First-principles data

crystal, space group, system, method, result
MnTe₃, "P2₁/m, no. 11", -, PBEsol+DMFT, largest paramagnetic-state d-shell local moment at long times 2.802 Bohr magnetons; largest instantaneous d-electron local moment 3.127 Bohr magnetons
Rh₄Fe, "R-3m, no. 166", at 4 GPa, PBEsol+DMFT, largest paramagnetic-state d-shell local moment at long times 2.076 Bohr magnetons; largest instantaneous d-electron local moment 2.578 Bohr magnetons
Fe₂TeSeS₂, "Pm, no. 6", +3% biaxial strain in the (100) plane, PBEsol+DMFT, largest paramagnetic-state d-shell local moment at long times 0.319 Bohr magnetons; largest instantaneous d-electron local moment 1.687 Bohr magnetons
FeRuZn₆, "Cmcm, no. 63", +2.25% shear strain between [010] and [001], PBEsol+DMFT, largest paramagnetic-state d-shell local moment at long times 1.843 Bohr magnetons; largest instantaneous d-electron local moment 2.151 Bohr magnetons
ZrMn₂Cu₃, "P4/mmm, no. 123", on the lattice of ZrMn2Zn3, PBEsol+DMFT, largest paramagnetic-state d-shell local moment at long times 3.635 Bohr magnetons; largest instantaneous d-electron local moment 3.755 Bohr magnetons
CrRh₃, "Pm-3m, no. 221", +1.2% uniaxial strain along [111], PBEsol+DMFT, largest paramagnetic-state d-shell local moment at long times 2.060 Bohr magnetons; largest instantaneous d-electron local moment 2.876 Bohr magnetons
NaMnAs₂, "I4/mmm, no. 139", at 1.5 GPa, PBEsol+DMFT, largest paramagnetic-state d-shell local moment at long times 2.549 Bohr magnetons; largest instantaneous d-electron local moment 3.037 Bohr magnetons
Hf₂TiO, "Cc, no. 9", -, PBEsol+DMFT, largest paramagnetic-state d-shell local moment at long times 0.094 Bohr magnetons; largest instantaneous d-electron local moment 1.599 Bohr magnetons; m*/m_band 1.125